Simulation summary

r²SCAN ΔSCF on r²SCAN+rVV10 geometries run on AlN(10-10) with 1 ML of OH on Al and 1 ML of H on N (1 ML = one per top-layer atom of that element), In atom (bonded to 3 C, and to O of the surface) of intact adsorbed InMe3, surface concentration Γ = 1.08 nm⁻² (remark: not checked against measurements; the surface is metastable, as it has a lower form) finished: In 3d5/2 BE shift (ref. In with 3 C neighbors in InMe3 gas) = -1.91 eV, initial-state part of the In 3d5/2 binding-energy shift relative to In bonded to 3 C in gaseous InMe3 = -0.89 eV, final-state term of the In 3d5/2 CLS (total minus initial-state part) relative to In bonded to 3 C in gaseous InMe3 = -1.02 eV
PBEsol ΔSCF on r²SCAN+rVV10 geometries run on bare bixbyite In2O3(111), surface In atom (bonded to 6 O; 1.0 Å below the adsorbate-free surface's top heavy atom) beside reacted WF6 (split into F5W (on In and O) and F (on In)), coverage 0.56 per nm² (remark: its lab check passed, but had no case like this; other products may be lower) finished: indium 3d5/2 core-electron binding energy shift (ΔCEBE) from the same level in the substrate = 0.08 eV